DFT results

[r2SCAN meta-GGA] underdense amorphous InGaZnO4 of density 5.53 g/cm³, O atom (bonded to 3 In and 1 Ga; 3.34 Å from the defect) at an O vacancy (charge +2; the missing O was bonded to 3 In and 1 Ga; nearest metals Ga at 2.1 Å, In at 2.3 Å, In at 2.6 Å, In at 2.6 Å and Ga at 3.3 Å) (remark: not checked against measurements; a learned potential made the glass; includes a lasting rearrangement of the glass; without the cell's charged background, about 0.2 eV higher per unit of positive charge; with the core hole its sign may differ): initial-state oxygen 1s core-electron binding energy minus its mean value in the film without defects = 0.18 eV, change in the atom's initial-state O 1s binding energy on introducing the defect = 0.22 eV